DFT results

formula & symmetry & theory & real part of the dielectric function at 633 nm & imaginary relative permittivity (2nk) at 633 nm \\
\hline
La$_{2}$PdCu & No. 11 & r²SCAN & -4.8 & 13 \\
Y4Bi3Te & I4/mmm & r2SCAN+rVV10 & 11 & 9.6 \\
La$_{2}$MgPt$_{4}$Sn$_{3}$ & No. 115 & r²SCAN & -1.6 & 13 \\
La$_{2}$Pd$_{6}$GaB & No. 59 & r²SCAN & -0.29 & 16 \\